Computed values

At the r2SCAN level, B trapped at a vacancy of Al in CuAl2 (I4/mcm) (remark: not checked against measurements) shows a base-10 logarithm of the number of vacancies per host atom needed to bind half of the boron atoms at 100 °C of -7.7, a base-10 logarithm of the number of vacancies per host atom needed to bind half of the boron atoms at 400 °C of -4.4 and a base-10 logarithm of the number of vacancies per host atom needed to bind half of the boron atoms at 800 °C of -2.8.
According to PBE0-D3(BJ), gaseous [Mg(NHtBu)2]2 has a d_min(Mg-N), central atom to ligand of 1.916 Å, a d_max(Mg-N), center to ligand of 2.070 Å, an intrinsic atomic orbital partial charge on the central magnesium of 1.55 e, a QTAIM charge on the central Mg of 1.69 e and an internuclear distance between the central atoms of 2.877 Å.